formula, symmetry, system, method, remark, result
α-Al2O3, R-3c, "complex formed by silicon substituting for aluminum and carbon substituting for oxygen (Si_Al–C_O), charge +1, spin 1, about C1 symmetry, nucleus: Si with 5 O at 1.78 to 1.92 Å and 1 C at 1.83 Å, part of the defect, 1.83 Å from the atom with the most spin", HSE06, -, spin density integrated over the atom's Voronoi cell 0.006 electrons; integrated s spin density inside the atomic PAW sphere -0.008 electrons; p-orbital spin population in the atom's PAW sphere -0.010 electrons; d-orbital spin population in the atom's PAW sphere 0.007 electrons
amorphous indium gallium zinc oxide with an atomic ratio of In:Ga:Zn = 2:3:1, -, "O atom (neighbours Ga at 1.82 Å (which has 4 O), Ga at 1.84 Å (4 O), Zn at 2.09 Å (5 O)), undefected host, quenched structure no. 5, broadening width 1 eV, energies corrected to reproduce the experimental peak in ZnO", r2SCAN with half a core hole, such values missed their lab check; a learned potential made the glass, energy position of peak 5 of 5 in the O K-edge X-ray absorption near-edge structure 545.5 eV
near-interfacial (V_O + N) defect in the a-Al2O3/bixbyite In2O3(001) heterostructure, -, "distance to interface 1: 2.4 Å, bixbyite In2O3 side", HSE06, one site in one model; a metastable level; includes a wider rearrangement of the stack; this method missed its lab check, position of the +2/+1 defect level above the bixbyite In2O3 valence band maximum 1.75 eV
amorphous In-Ga-Zn oxide (In:Ga:Zn = 1:4:1), -, "O atom (bonded to 3 In and 1 Ga; 3.10 Å from the defect) at an O vacancy holding two H (charge 0; as two H on metals; the missing O was bonded to 1 In, 1 Ga and 2 Zn; nearest metals Zn at 1.9 Å, Zn at 2.0 Å, In at 2.2 Å, Ga at 2.3 Å and Ga at 3.6 Å)", HSE06 on r2SCAN geometries, such values missed their lab check; a learned potential made the glass; includes a lasting rearrangement of the glass, electric quadrupole coupling constant C_Q of the O-17 nucleus 2.06 MHz
the reaction Rh(MeCp)(chd)* + O* → Rh(cyclo[C(CH2)CHCHCHCH])(chd)* + OH* on Rh(211) precovered with 7.9 O per nm², -, "1.78 nm² cell, chd: 1,3-cyclohexadiene", harmonic transition-state theory on optB88-vdW//rev-vdW-DF2, "the same calculation in rev-vdW-DF2 missed its lab check on clean surfaces' barriers; the layer rearranges into a higher form than its reference, and a lower one may exist; an adsorbate's ring lies on the surface, and has nearly left its metal; may be too fast, as any rise to the separated fragments isn't counted", log10 of the forward reaction rate per site in s⁻¹ at unit coverages and 200 °C 5.3; log10 of the forward reaction rate per site in s⁻¹ at unit coverages and 300 °C 6.6; log10 of the forward reaction rate per site in s⁻¹ at unit coverages and 400 °C 7.5
Ni(iPr-dad)2/O3/H2 thermal ALD of Ni on Ni(111), -, "doses: 10 Pa for 2 s then 100 Pa for 10 s then 100 Pa for 10 s, with 5 s purges, iPr-dad: 1,4-diisopropyl-1,4-diazabutadiene", a mean-field microkinetic model on r2SCAN+rVV10//rev-vdW-DF2 (worse than guessing on published processes), "this model missed its lab check; the model has no sink for the precursor's carbon, so any that stays limits growth; no growth of Ni, with solid C favoured; that may be false, as this functional puts deposition too far uphill", "net GPC (Ni, 100 °C) 0.00 atoms/nm²"
[Au(C2H8N2)(H2O)2]3+ + C2H8N2 = [Au(C2H8N2)2]3+ + 2 H2O (aqueous), -, "ligand, in any protonation state: ethylenediamine", PBE0-D3(BJ)/SMD//B3LYP-D4 with 12 explicit outer waters, the same calculation in ωB97M-V/SMD missed its lab check; the method's mean absolute error on like measurements is 3.3 log units; a structure keeps a stray imaginary mode, log K for binding at 25 °C 28.3
La-doped 180° (010) domain wall (La on the Hf site) in the polar orthorhombic Pca2_1 phase of HfO2, -, "with the tetragonal pattern reversed and the polar layers in register, which is locally Pbca, at -2% biaxial strain across the polar axis, charge -1, defect at (0, 0, 0) of the non-polar parent's cell, one defect per 52 Å² of wall", PBEsol on r2SCAN+rVV10 geometries, "not checked against measurements; uncorrected for its images' field, which can attract the wall", "trapping energy of the defect at the domain wall, positive if attractive 0.062 eV; defect energy offset between the two domains, magnitude 0.001 eV"